First-principles data

Pb2SnS2Te in P-3m1, at 2 GPa by DFT (r2SCAN) => V/N 27.4 Å³ per atom
LiScNiSi in F-43m by mBEEF => V/N 13.1 Å³ per atom
ordered Cs0.4Na0.6H in C2/m by DFT (r2SCAN) => mean bond length between the Cs site and its 7 nearest neighbours 3.116 Å
CaLa2Ga3 in P4/mmm, +1.2% uniaxial strain along [001] by DFT (LDA) => D(E) averaged from about 0.2 eV below to about 0.2 eV above EF 0.814 states/eV per atom
GaInS2 in R3m, on the lattice of ScInS2 by B3PW91 (remark: doubtful: a control may not isolate what it is meant to, or may not be quite as described) => computed energy gap 0.98 eV
NaMoCl6 in R-3, under uniaxial strain of +3% in the [0001] direction by DFT (PBEsol) => V/N 25.1 Å³ per atom
HgGeF6 in R-3 by DFT (r2SCAN) => lowest optical phonon frequency at Γ (imaginary shown as negative) 100.5 cm^-1, mean electronic dielectric constant ε∞ 2.482, orientationally averaged refractive index in the long-wavelength limit 1.575
Rb2KNa3F6 in C2 by r2SCAN+D3(BJ) (remark: doubtful: it includes the strain energy of another functional's geometry) => ΔEf -2.90 eV atom⁻¹
Sr2RhGa in R3m by DFT (PBEsol) => elastic tensor component C33 28.18 GPa, elastic tensor component C44 4.83 GPa, free-carrier plasma energy averaged over all directions 3.666 eV, ab-plane unscreened plasma frequency 3.822 eV, free-carrier plasma energy in the c direction 3.334 eV, ρ0λ averaged over transport directions 18.16 10⁻¹⁶ Ω m²
AuCu2VSe4 in P-42m by PBEsol+U (remark: without LO-TO splitting) => highest-frequency Γ mode without LO–TO splitting 336 cm^-1
SrPtGe3 in I4mm, +2.4% uniaxial strain along [001] by PET-MAD-S 1.6 (machine-learned potential) => V/N 20.9 Å³ per atom
Li4HF3 in Pm-3m, +2.25% shear, axes [110] and [001] by DFT (PBEsol) => energy relative to the unstrained structure 0.735 meV atom⁻¹, σ_shear 1.298 GPa